Simulation summary

free-standing (01-11) film of 6 cation layers cut from hexagonal (P-3m1) La2O3, Miller indices referred to a 3.9 × 3.9 × 6.1 Å cell, 2×1 surface cell, 5 H2O adsorbed per 55 Å² cell on each surface | r2SCAN+rVV10 (remark: not checked against measurements) | surface stress along the 7.86 Å cell edge (tensile positive) 0.87 N/m | tension-positive surface stress at right angles to the cell's 7.86 Å side -0.83 N/m | surface shear stress magnitude along the 7.86 Å cell vector 0.16 N/m